DFT results

Rh (space group Fm3̄m, no. 225), (111) cleavage through a layer of substitutional Ca on Rh sites, Ca coverage 4.0 atoms nm⁻² or 1 per 4 primitive 1×1 cells, no net cell charge, cleavage through a 2.19 Å interlayer gap
functional: RPBE on rescaled r2SCAN geometries
remark: not checked against measurements; may be of another magnetic state
change in rigid work of separation per Ca atom relative to the pure crystal: -0.75 eV
maximum traction under rigid separation (estimated at the r2SCAN peak-traction opening): 24.3 GPa
relative change in peak traction compared with the pure crystal, estimated at the r2SCAN peak opening: -18.5 %